compound	symmetry	case	functional	remark	result
LaYGeSe	R3m	-	DFT-LDA	-	DOS within ~0.2 eV of EF 0.259 states/eV per atom; mean magnitude of the group velocity on the Fermi surface 3.911 10⁵ m/s
ScRhCoIn	F-43m	(110) surface plane, t_film = 8.8 Å	r²SCAN+rVV10	-	DOS within ~0.2 eV of EF 0.672 states/eV per atom
TaTiSi2	R-3m	(11-20) surface plane, t_film = 7.1 Å	GGA-PBEsol	-	DOS within ~0.2 eV of EF 0.773 states/eV per atom
W3Cr	Fm-3m	(110) surface plane, t_film = 8.7 Å	r2SCAN meta-GGA	doubtful	DOS within ~0.2 eV of EF 0.869 states/eV per atom
SrNbO3	R-3c	(11-20) surface plane, t_film = 5.7 Å	DFT-LDA	-	DOS within ~0.2 eV of EF 0.566 states/eV per atom
Ru3Ir2NiAl2	-	(110) thin film, ≈8-Å-thick layer, indices in the ordered crystal's lattice basis	HSE03	-	DOS within ~0.2 eV of EF 0.819 states/eV per atom
CaScAu4	-	(110) film, about 10 Å thick	TM	-	DOS within ~0.2 eV of EF 0.559 states/eV per atom
Ti4InSiC2	P-6m2	(11-20) surface plane, t_film = 4.6 Å	HSE06 hybrid DFT	-	DOS within ~0.2 eV of EF 0.335 states/eV per atom
Ba2InTe4	P21/m	(100) surface, 7.8 Å film	HSE06 hybrid DFT	-	DOS within ~0.2 eV of EF 0.077 states/eV per atom
Mn	P63/mmc	(0001) surface plane, t_film = 5.9 Å	r2SCAN meta-GGA	-	DOS within ~0.2 eV of EF 1.618 states/eV per atom
Co3PdNi6	P21/m	(010) surface plane, t_film = 3.5 Å	GGA-PBEsol	-	DOS within ~0.2 eV of EF 1.450 states/eV per atom; spin polarization ratio near the Fermi energy -76.41 %; maximum local spin moment 1.941 Bohr magnetons
CaMgY2	-	(110) thin film, about 8 Å thick, orientation given in the ordered crystal's axes, with sodium in place of the outermost calcium	HSE06 hybrid DFT	-	DOS within ~0.2 eV of EF 0.979 states/eV per atom
Th2Pd2In	P4/mbm	(100) surface plane, t_film = 3.9 Å	HSE06 hybrid DFT	-	DOS within ~0.2 eV of EF 0.999 states/eV per atom
Mg4PdAu2	-	(0001) thin film, about 15 Å thick, orientation given in the ordered crystal's axes, with cadmium in place of the outermost magnesium	rev-vdW-DF2	-	DOS within ~0.2 eV of EF 0.322 states/eV per atom
Pt3Au2Cu4	C2/m	(100) surface plane, t_film = 8.0 Å	DFT-LDA	-	DOS within ~0.2 eV of EF 0.608 states/eV per atom
Mg5Zn4Al4	I4/m	(101) surface plane, t_film = 7.6 Å	r2SCAN meta-GGA	doubtful	DOS within ~0.2 eV of EF 0.377 states/eV per atom